First-principles data

Within DFT-HSE06, Si_S in free-standing monolayer 2H-WS<sub>2</sub> (remark: such sites, shapes and spins missed their lab check) is found to have a minimum Si–W distance for defect charge -1 of 2.46 Å, a Bader charge of Si for the defect in charge state -1 of 0.22 e, a net spin magnetic moment (q = -2) of 0.0 μ_B, a minimum Si–W distance for defect charge -2 of 2.56 Å and a Bader charge of Si for the defect in charge state -2 of 0.09 e.